First-principles data

orthorhombic lanthanum ruthenium indium silicide (La2Ru6InSi3) (Pmm2), uniaxially strained by +3% along [001], zero transverse strain by MACE-MPA-0 (machine-learned potential) (remark: doubtful: it relaxed to a cell whose proportions differ from the given one's by over 8%) => strain energy 7.154 meV per atom, tension-positive uniaxial stress 4.047 GPa